DFT results

r2SCAN predicts that AgY2Sc (P4/mmm) (on the lattice of MgY2Sc) has a density of states within about 0.2 eV of the Fermi level of 1.642 states/eV per atom, a mean Fermi velocity of 2.066 10⁵ m/s, a Drude plasma energy (mean over directions) of 3.029 eV, a Drude plasma energy (in the basal plane) of 3.210 eV, a Drude plasma energy (along c) of 2.630 eV and a resistivity times mean free path, ρλ (mean over directions) of 13.23 10⁻¹⁶ Ω m².

r2SCAN+D3(BJ) gives eta-Sn4Au (Ccce, orthorhombic) (+0.8% biaxial strain in the (001) plane) a density of states within about 0.2 eV of the Fermi level of 0.404 states/eV per atom, an energy relative to the unstrained cell of 0.986 meV/atom and a mean in-plane stress, positive in tension of 0.826 GPa.

HISS predicts that W3Hg (Pm-3n) (on the lattice of Ta3Hg) has a density of states within about 0.2 eV of the Fermi level of 0.203 states/eV per atom.

WC gives CdPtW (P4/nmm, tetragonal) (+3% biaxial strain in the (001) plane) a density of states within about 0.2 eV of the Fermi level of 0.562 states/eV per atom.

mBEEF gives AuVHf2 (P4/mmm, tetragonal) (remark: doubtful: the average over energy may be far from the value at the Fermi level itself, and can even change the other way) a density of states within about 0.2 eV of the Fermi level of 0.985 states/eV per atom.

MS-B86bl predicts that GeP (R-3m, rhombohedral) has a density of states within about 0.2 eV of the Fermi level of 0.050 states/eV per atom.

r2SCAN+SOC predicts that AgZnZrHf (P4mm, tetragonal) (on the lattice of HfZrAuAg) has a density of states within about 0.2 eV of the Fermi level of 0.339 states/eV per atom and a mean Fermi velocity of 5.284 10⁵ m/s.

HSE06 gives Cu2Sr (Fd-3m, cubic) a density of states within about 0.2 eV of the Fermi level of 0.378 states/eV per atom.